Calculated properties

Q: What does DD-PBE0 on HSE06 geometries give for Ir on Si's site in 4H-SiC in P63mc (4H polytype, charge -2, spin 3/2, on the hexagonal site of Si, about C3v symmetry, nucleus: C with 4 Si at 1.86 to 1.91 Å, 4.77 Å from the atom with the most spin, mean of 6 alike)?
A: The carbon-13 contact hyperfine coupling is 8.29 MHz, the b(¹³C) (where A∥ = a + 2b) is 0.84 MHz and the local spin population from Voronoi analysis is 0.023 electrons.

Task: estimate the LAK on r2SCAN geometries result for C-doped InAlP₂ (P-4m2, 6.25% of In sites substituted, 6.8×10²⁰ cm⁻³) (ordered alloy, periodic neutral dopants, undoped r2SCAN lattice, site symmetry m, no SOC) (remark: not checked against measurements; another form is close in energy, and other methods may prefer it).
Answer: VBM shift upon doping, with host-core alignment 0.052 eV, Bloch spectral weight of the VB edge 73 %, projection of the VBM state onto C 0.3 %, spin splitting at the top of the valence band (E_minority − E_majority) 0.024 eV, change in CBM energy due to doping, with the host atom cores as reference 0.069 eV and fraction of spectral weight preserved at the conduction band edge 72 %

Task: estimate the DFT-r2SCAN result for As_C-Hᵢ in cubic diamond (carbon) (net magnetization 0 μB (q = +2), 1 μB (q = +1)) (remark: the pair isn't bound at some charges; such values missed their lab check).
Answer: lattice relaxation energy in charge state +2, starting from the relaxed structure of charge state +1 0.33 eV, mean number of phonons emitted (Huang–Rhys factor) on relaxing in charge state +2 from the charge +1 geometry 5.6, 1D effective phonon energy ħΩ, charge +2, +2/+1 CCD 59 meV, lattice relaxation energy in charge state +1, starting from the relaxed structure of charge state +2 1.36 eV, mean number of phonons emitted (Huang–Rhys factor) on relaxing in charge state +1 from the charge +2 geometry 13 and 1D effective phonon energy ħΩ, charge +1, +2/+1 CCD 103 meV

Q: What does B3LYP-D4/C-PCM give for the first transition state in the aqueous cleavage of the Si-O bond of Si(OH)3-OGe(OH)3 (a cluster model of SiGe's oxide) by HF2⁻ with NH4⁺ (3 further explicit waters, etchant at 1 mol/L, its parts already together, associative path; at this point: Si-F forms)?
A: The Si–O(leaving group) distance is 1.626 Å, the unsigned wavenumber of the imaginary mode is 187 cm⁻¹, the length of the partially formed Si-F bond is 2.257 Å and the angle between the forming bond and the leaving-group bond is 86 degrees.

Q: What does r2SCAN+rVV10 give for SF₆ on the wurtzite ZnO (10-10) surface, bare (intact molecule, surface coverage 0.75 nm^-2)?
A: The Bader net charge on the adsorbed molecule or its fragments is -0.03 e and the VL shift upon adsorption is -0.24 eV.

Q: What does transition-state theory on HSE06-D3(BJ)//r2SCAN+rVV10 with a ωB97M-V cluster correction give for the etch step (*N)Si(OH)3 + H2O(g) → *NH + Si(OH)4(g) (H2O breaking the last Si-N back bond; once the site has reacted with 2 H2O) on amorphous Si₃N₄ slab bearing 4.3 NH₂ and 4.3 NH per square nanometer of surface (initial d(Si-O) = 1.62, 1.64, 1.64 Å and d(Si-N) = 1.75 Å at the reacting Si, 1.75 Å bond broken, cell area 1.16 nm²) (remark: r2SCAN+rVV10 missed its lab check on barriers; its edge-sharing tetrahedra may be unusually reactive; one patch of a glass that a learned potential made; one site of one small amorphous model; the surface is metastable, as it has a lower form)?
A: The log10 of the elementary-step rate constant in s⁻¹ from the adsorbed state at T = 25 °C is -17.1, the log10 of the elementary-step rate constant in s⁻¹ from the adsorbed state at T = 250 °C is -4.6 and the log10 of the elementary-step rate constant in s⁻¹ from the adsorbed state at T = 600 °C is 2.1.

Q: What does B3LYP-D4/C-PCM give for the second intermediate in the aqueous cleavage of the Si-O bond of Si(OSiH₃)F₂-OSiH₃ (a cluster model of SiO₂) by water (2 further explicit waters, in pure water, associative path; at this point: adduct)?
A: The Si–O(leaving group) distance is 1.657 Å.

Task: estimate the r2SCAN ΔSCF result for an In atom (with a share of the trapped electrons; neighbours O at 2.14, 2.17, 2.21 and 2.37 Å; nearest metal Ga at 2.63 Å; 2.1 Å from the defect) at an O vacancy holding one H (charge -1; as H on metal; the missing O was bonded to 2 In, 1 Ga and 1 Zn; nearest metals Ga at 1.6 Å, In at 2.1 Å, In at 2.2 Å, Zn at 2.9 Å and Zn at 3.0 Å) in amorphous In-Ga-Zn oxide (In:Ga:Zn = 3:2:1) (remark: not checked against measurements; a learned potential made the glass; it may ionize in a larger cell; metals trap two of the electrons, and in HSE06 such forms are almost never as stable as charge +1; without the cell's charged background, about 0.2 eV higher per unit of positive charge).
Answer: XPS chemical shift ΔE_b of the In 3d level relative to its mean in the defect-free film -0.60 eV

Task: estimate the r2SCAN+rVV10 result for TaCl₅ adsorbed on the clean Al(111) surface (intact molecule, surface coverage 0.91 nm^-2).
Answer: shortest bond from adsorbate Ta to surface Al 2.74 Å, shortest bond from adsorbate Cl to surface Al 2.32 Å and maximum change in Ta–Cl bond length upon adsorption 0.232 Å

Task: estimate the rev-vdW-DF2 result for SiF₃N(CH₃)₂(a) → N(CH₃)₂(a) + SiF₃(a), CoSi₂(110), Co/Si termination (remark: not checked against measurements).
Answer: reaction energy relative to isolated adsorbed species, without coadsorbate interactions -0.80 eV

Task: estimate the r2SCAN+rVV10//rev-vdW-DF2 result for Si₂H₆* + F* → SiH₃SiH₂* + HF* over Mo(110) at an F precoverage of 7.1 per nm² (slab cell with a surface area of 1.12 nm²) (remark: not checked against measurements; the layer rearranges into a higher form than its reference, and a lower one may exist; an adsorbate has partly split; an adsorbed state may be short-lived; it may split as it lands).
Answer: reaction energy relative to isolated adsorbed species, without coadsorbate interactions 1.28 eV

Task: estimate the ωB97M-V/SMD//B3LYP-D4 result for hydrolytic cleavage of the germanium–silicon bond of the SiGe model compound GeH₃-SiH₃ facilitated by aqueous NH₃ (extra explicit H2O: 3, etchant: 1 mol/L, pathway: direct, no adduct) (remark: this method missed its lab check).
Answer: electronic energy of the reactant complex relative to the isolated reactants -21.6 kJ mol⁻¹, electronic energy of intermediate IM (target bond cleaved, entering group bonded to the central atom) measured from the separated-reactant limit 84.5 kJ mol⁻¹, electronic energy of the hydrogen-transfer transition state (TS2) referenced to the infinitely separated reactants 107.0 kJ mol⁻¹ and electronic energy of the exit-channel complex relative to the separated-reactant asymptote -16.6 kJ mol⁻¹